Calculations on MoCo2B4 [Immm] with r²SCAN+SOC + Boltzmann transport (remark: the same calculation in r2SCAN missed its lab check) yield an electron-phonon resistivity at 373 K along [100] of 14.9 μΩ·cm, a phonon-limited electrical resistivity along b at 373 K of 12.4 μΩ·cm, a phonon-limited electrical resistivity along c at 373 K of 20.7 μΩ·cm and an average electrical resistivity over crystal directions at 373 K, phonon scattering only of 15.3 μΩ·cm.
Calculations on delafossite platinum cobaltate with r²SCAN+SOC + Boltzmann transport (remark: the same calculation in r2SCAN missed its lab check) yield an electron-phonon resistivity at 373 K along [100] of 2.84 μΩ·cm, a phonon-limited electrical resistivity along c at 373 K of 6940 μΩ·cm and an average electrical resistivity over crystal directions at 373 K, phonon scattering only of 4.26 μΩ·cm.
Calculations on tetragonal LaCu$_{2}$Si$_{2}$ [I4/mmm, tetragonal] with r²SCAN + Boltzmann transport (remark: this method missed its lab check) yield an electron-phonon resistivity at 373 K along [100] of 17.0 μΩ·cm, a phonon-limited electrical resistivity along c at 373 K of 15.9 μΩ·cm and an average electrical resistivity over crystal directions at 373 K, phonon scattering only of 16.6 μΩ·cm.